Calculations on the gas-phase reaction RuF3 + SiH4 → RuHF2 + SiH3F with PBE0-D3(BJ) (remark: not checked against measurements; the reactants first form a complex; oxidative addition wasn't searched) yield an activation enthalpy at 298 K (one step, from separated reactants) of -39.1 kJ/mol and an activation entropy at 298 K and 1 bar (one step, from separated reactants) of -139 J/(mol K).
With HSE06 ΔSCF on r2SCAN+rVV10 geometries, we obtain for a C atom (in C6H18HfN3; bonded to 3 H and N; one of 6 alike) of the adsorbed product of the step Hf(NMe2)4 → Hf(NMe2)3* + NMe2* on bare hexagonal La2O3(0001) (coverage 0.83 per nm²) (remark: its lab check passed, but had no case like this; the product may have lower forms; a little less sure, as it converged slowly) a core-level C 1s binding energy (from the vacuum level of the adsorbate-free surface, calibrated to one measured line) of 289.64 eV.
Calculations on an O dangling bond (backed by two Hf) with Cl in place of the O near the interface of amorphous HfO2 on monolayer WSe2 (1.5 Å deep in a-HfO₂, measured from interface 1) with HISS (remark: one site in one model; shallow levels aren't counted) yield a stable charge across the gap of monolayer WSe2 of 0.00 e.
Calculations on Pd₅Pb₃ (C2/c, #15) (r2SCAN-relaxed structure, c < b < a) with r2SCAN+SOC + Boltzmann transport with a constant relaxation time (remark: the same calculation in r2SCAN missed its lab check on Hall coefficients for a constant mean free path) yield an ordinary weak-field Hall coefficient at 295 K (negative if electron-like) (averaged over directions) of 0.966 ×10⁻¹⁰ m³/C.